When Tl2MgSnTe4 [I-42m] is calculated with r²SCAN+rVV10, the formation energy per atom is -0.51 eV atom⁻¹.